Calculated properties

Task: estimate the r²SCAN result for Cl on O's site next to interstitial F in monoclinic ZrO2 in P21/c (charge 0, on the O site with 3 Zr at 2.05 to 2.16 Å).
Answer: q_Bader(O) for one atom 3.0 Å from the defect center -1.30 e, Bader charge on a single O atom at 3.1 Å from the defect centre, the lower of 2 distinct values there -1.35 e, Bader charge on a single O atom at 3.1 Å from the defect centre, the higher of 2 distinct values there -1.26 e, q_Bader(O) for one atom 3.3 Å from the defect center -1.29 e, q_Bader(Zr) for one atom 3.6 Å from the defect center 2.68 e and q_Bader(Zr) for one atom 3.7 Å from the defect center 2.65 e

Q: What does r2SCAN on r2SCAN+rVV10 geometries give for a surface O atom (bonded to H and 2 Al, and to Sn of the adsorbate; donating 2 H bonds to O; 0.1 Å above the adsorbate-free surface's top heavy atom) beside reacted SnF4 (split into F3HOSn (with OH from the slab, on O) and F (on Al)) on hydroxylated α-Al2O3(0001), with 15.3 bridging OH per nm² (coverage 0.73 per nm²) (remark: other products may be lower)?
A: The initial-state Bader charge of O (no core hole) is -1.43 e and the final-state partial charge on O from Bader analysis, including the charge of the core hole is -1.09 e.

Task: estimate the r2SCAN on r2SCAN+rVV10 geometries result for an O atom (bonded to H and C; donating an H bond to O) of intact adsorbed acetic acid on amorphous InGaZnO4 surface at a coverage of 6.9 OH per nm² (coverage 0.86 per nm²) (remark: one small patch, and a learned potential made the glass; the surface is metastable, as it has a lower form).
Answer: initial-state Bader charge of O (no core hole) -1.25 e, final-state partial charge on O from Bader analysis, including the charge of the core hole -0.72 e and extra electrons in the adsorbate's Bader volumes with the core hole relative to the ground state (overestimate of charge transfer) 0.20

Task: estimate the r2SCAN on r2SCAN+rVV10 geometries result for a surface O atom (bonded to H and 2 Hf; donating an H bond to S; 0.1 Å above the adsorbate-free surface's top heavy atom) beside reacted H2S (split into SH (on Hf) and H (on O)) on bare monoclinic HfO2(001) (coverage 0.95 per nm²) (remark: the surface is metastable, as it has a lower form; other products may be lower).
Answer: initial-state Bader charge of O (no core hole) -1.36 e and final-state partial charge on O from Bader analysis, including the charge of the core hole -0.83 e

Task: estimate the r²SCAN result for a defect pair of a sodium-for-zinc substitution and an interstitial hydrogen atom (Na_{Zn}–H_{i}) in wurtzite zinc(II) oxide (charge 0).
Answer: q_Bader(O) for one atom 0.6 Å from the defect center -1.31 e, average Bader charge of 3 Zn atoms 2.3 Å from the defect center 1.26 e, average Bader charge of 3 O atoms 3.2 Å from the defect center -1.29 e, average Bader charge of 2 O atoms 3.3 Å from the defect center -1.27 e, average Bader charge of 2 O atoms 3.4 Å from the defect center -1.28 e and average Bader charge of 3 Zn atoms 4.0 Å from the defect center 1.27 e

Q: What does r²SCAN give for an interstitial nitrogen atom (N_{i}) in α-quartz silicon dioxide (charge +1, atom: O with 1 N at 1.22 Å, part of the defect)?
A: The ground-state partial charge on oxygen from Bader analysis is -0.37 e.

Q: What does r2SCAN on r2SCAN+rVV10 geometries give for an O atom (in H3O4Ru; bonded to Ru) of reacted RuO4 (split into ORu (on C and Si) and 3 × OH (with H from the slab, on Si)) on H-terminated 4H-SiC(0001) (one H per surface Si) (coverage 1.02 per nm²) (remark: other products may be lower)?
A: The initial-state Bader charge of O (no core hole) is -0.79 e, the final-state partial charge on O from Bader analysis, including the charge of the core hole is -0.54 e and the extra electrons in the adsorbate's Bader volumes with the core hole relative to the ground state (overestimate of charge transfer) is 0.43.

Q: What does r2SCAN on r2SCAN+rVV10 geometries give for an O atom (in C6H15O3Si; bonded to C and Si) of reacted Si(OEt)4 (split into C6H15O3Si (on Al and Ru) and C2H5O (on Al and Ru)) on bare RuAl(110) surface (coverage 1.00 per nm²) (remark: other products may be lower)?
A: The initial-state Bader charge of O (no core hole) is -1.38 e.

Task: estimate the r²SCAN result for Zr on In's site next to a vacancy of In in bixbyite In2O3 in Ia-3 (charge -2, on the In site with 6 O at 2.18 Å and the In site with 6 O at 2.13 to 2.23 Å).
Answer: q_Bader(O) for one atom 1.5 Å from the defect center -1.27 e, q_Bader(O) for one atom 1.6 Å from the defect center -1.28 e, q_Bader(O) for one atom 2.8 Å from the defect center -1.25 e, average Bader charge of 2 O atoms 2.9 Å from the defect center -1.32 e, average Bader charge of 2 In atoms 2.9 Å from the defect center 1.94 e and q_Bader(O) for one atom 3.1 Å from the defect center -1.25 e

Task: estimate the r²SCAN result for an interstitial nitrogen atom (N_{i}) in HZO (HfZrO4) in Pc (polar orthorhombic phase, Hf and Zr in alternate (001) planes, charge -1, on the O site with 2 Zr at 2.04 to 2.16 Å and 1 Hf at 2.13 Å).
Answer: q_Bader(O) for one atom 0.7 Å from the defect center -0.93 e, q_Bader(Zr) for one atom 2.0 Å from the defect center 2.61 e, q_Bader(Zr) for one atom 2.1 Å from the defect center 2.62 e, q_Bader(Hf) for one atom 2.4 Å from the defect center 2.61 e, q_Bader(O) for one atom 2.5 Å from the defect center -1.34 e and average Bader charge of 2 O atoms 2.7 Å from the defect center -1.33 e

Task: estimate the r2SCAN on r2SCAN+rVV10 geometries result for an O atom (bonded to H and C, and to Ti of the surface) of intact adsorbed HCOOH on clean C54-TiSi2(001) (coverage 0.64 per nm²) (remark: the thin slab distorts; the surface is metastable, as it has a lower form).
Answer: initial-state Bader charge of O (no core hole) -1.20 e, final-state partial charge on O from Bader analysis, including the charge of the core hole -0.78 e and extra electrons in the adsorbate's Bader volumes with the core hole relative to the ground state (overestimate of charge transfer) 0.49

Q: What does r2SCAN on r2SCAN+rVV10 geometries give for an O atom (in CH4O2S, which has no bond to the surface; bonded to H and S; donating an H bond to O) of reacted MeSO3H (split into CH4O2S (with no bond to the surface) and O (on Si)) on Si(100)-(2×1) with one OH and one H coadsorbed on each dimer in a non-alternating arrangement along the row (coverage 0.85 per nm²) (remark: other products may be lower)?
A: The initial-state Bader charge of O (no core hole) is -1.23 e, the final-state partial charge on O from Bader analysis, including the charge of the core hole is -0.82 e and the extra electrons in the adsorbate's Bader volumes with the core hole relative to the ground state (overestimate of charge transfer) is 0.13.